DFT results

According to PBEsol ΔSCF on r2SCAN+rVV10 geometries, a surface Al atom (bonded to 3 N, and to F of the adsorbate; 0.2 Å below the adsorbate-free surface's top heavy atom; one of 2 alike) beside intact adsorbed hexafluoroacetylacetone (enol) on bare AlN(10-10) (coverage 1.08 per nm²) (remark: its lab check passed, but had no case like this; its calibration, in a metal, may not carry over; at best metastable, as a reacted form is lower) has a core-level Al 2p3/2 binding energy (from the vacuum level of the adsorbate-free surface, calibrated to one measured line) of 78.24 eV.